* Pt3NiAl4 in R3, +2.4% biaxial strain in the (0001) plane: PBEsol E_strain 15.12 meV per atom, direction-averaged in-plane stress σip (positive for tension) 7.034 GPa
* CdCu2 in I4/mmm, on the lattice of ScCu2: PBEsol DOS near EF (about ±0.2 eV) 0.298 states/eV per atom, average vF 12.25 10⁵ m/s
* PtPdSi2 in Pmn21, +1.6% biaxial strain in the (001) plane: LDA distance from platinum to the furthest atom in its first coordination sphere 2.904 Å, strain perpendicular to the (001) plane -1.560 %
* Ba3HfZr2O9 in Amm2, on the lattice of Ba3HfTi2O9: SCAN calculated bandgap energy 3.88 eV